ωB97M-V//ωB97X-D3(BJ) gives the gas-phase dissociation GeF2(OH)⁻ → GeF(OH)⁻ + F (remark: not checked against measurements) a dissociation energy at 0 K of 5.89 eV.

ωB97M-V//ωB97X-D3(BJ) predicts that the gas-phase dissociation Ta(NtBu)H⁺ → Ta(NtBu)⁺ + H (remark: not checked against measurements; a ground state's spin is unsure; spin-contaminated) has a dissociation energy at 0 K of 2.80 eV.

ωB97M-V//ωB97X-D3(BJ) predicts that the gas-phase dissociation In(O)Me⁺ → InO + CH3⁺ (remark: not checked against measurements) has a dissociation energy at 0 K of 3.49 eV.

ωB97M-V//ωB97X-D3(BJ) gives cleavage of free SnBr2⁺ into SnBr and Br with the charge retained on the Br fragment (remark: not checked against measurements) a dissociation energy at 0 K of 5.47 eV.

ωB97M-V//ωB97X-D3(BJ) predicts that SnH3(NiPr2)⁺ → SnH3⁺ + NiPr2 (gas phase) (remark: not checked against measurements) has a dissociation energy at 0 K of 2.93 eV.

ωB97M-V//ωB97X-D3(BJ) gives the gas-phase dissociation MoO2(OMe)⁻ → MoO2⁻ + OCH3 (remark: not checked against measurements) a dissociation energy at 0 K of 4.19 eV.

ωB97M-V//ωB97X-D3(BJ) predicts that the gas-phase dissociation Si(O)MeCl⁻ → SiMeCl⁻ + O (remark: not checked against measurements) has a dissociation energy at 0 K of 6.29 eV.

ωB97M-V//ωB97X-D3(BJ) predicts that the dissociation of rearranged AlOCl2⁺ into AlCl2 and O⁺ in the gas phase (remark: not checked against measurements; unsure, as CCSD(T) disagrees) has a dissociation energy at 0 K of 8.21 eV.

ωB97M-V//ωB97X-D3(BJ) gives the gas-phase dissociation SiFI3⁻ → SiI3⁻ + F (remark: not checked against measurements) a dissociation energy at 0 K of 4.45 eV.

ωB97M-V//ωB97X-D3(BJ) gives the gas-phase dissociation MgFCl⁺ → MgCl + F⁺ (remark: not checked against measurements) a dissociation energy at 0 K of 11.92 eV.

ωB97M-V//ωB97X-D3(BJ) gives the gas-phase dissociation CH3CF=CH2⁺ → CH3CCH2 + F⁺ (parent molecule: 2-fluoropropene) (remark: not checked against measurements) a dissociation energy at 0 K of 13.41 eV.

ωB97M-V//ωB97X-D3(BJ) gives the gas-phase dissociation RuF2(CO)4⁻ (in loosely held pieces) → RuF(CO)4 + F⁻ (remark: not checked against measurements) a dissociation energy at 0 K of 2.18 eV.